DFT results

Within r2SCAN meta-GGA, an O atom (bonded to 1 In and 2 Ga; 3.11 Å from the defect) (the lower in shift of 2 such) at an O vacancy holding one H (charge -1; as H on metal; the missing O was bonded to 3 In and 1 Zn; nearest metals Zn at 1.6 Å, In at 1.9 Å, In at 2.4 Å, In at 2.4 Å and Ga at 3.5 Å) in InGaZnO4 (amorphous) (remark: not checked against measurements; a learned potential made the glass; metals trap two of the electrons, and in HSE06 such forms are almost never as stable as charge +1; without the cell's charged background, about 0.2 eV higher per unit of positive charge; with the core hole its sign may differ) is found to have an initial-state O 1s binding-energy shift (relative to its element's mean in the defect-free film) of 0.00 eV and an initial-state O 1s binding-energy shift (relative to the same atom without the defect) of 0.12 eV.